{"compound": "hydroxylated monoclinic ZrO2(-111) surface (4.5 bridging OH/nm²)", "system": "N atom (in C9H17N2O3Zr; bonded to 2 C and Zr, and to Zr of the surface; one of 2 alike) of the adsorbed product of the step O-Zr(C5H5)(NMe2)2* + O3 → O-Zr(C5H5)(NMe2)(NMeCH2-OOOH)* (earlier: ZrCp(NMe2)3 binds at O-H and loses NMe2 as HNMe2), coverage 0.75 per nm²", "method": "HSE06 ΔSCF on r²SCAN+rVV10 geometries", "remark": "its lab check passed, but had no case like this; the product may have lower forms", "core-level N 1s binding energy (from the vacuum level of the adsorbate-free surface, calibrated to one measured line) [eV]": 402.80}